Simulation summary

crystal, symmetry, system, functional, formation energy in the +1 charge state with the Fermi level at the valence band maximum [eV], formation energy in the -1 charge state with the Fermi level at the valence band maximum [eV]
CaGa2O4, "Pna21, no. 33", "fluorine on the oxygen site (F_{O}), 4a site at x = 0.09, y = 0.13, z = 0.52, growth conditions giving the lowest defect formation energy", r2SCAN with HSE06 band edges, -2.33, 6.06